Computed values

| crystal | symmetry | theory | spin-splitting energy ΔE (VB) [meV] | linear-in-k valence-band spin-splitting parameter [eV Å] | conduction-band spin splitting Δc [meV] | spin-splitting strength α in the conduction band [eV Å] |
|---|---|---|---|---|---|---|
| CaZr(AsO4)2 | C2/m | r2SCAN with spin–orbit coupling | 0.00 | 0.00 | 0.00 | 0.00 |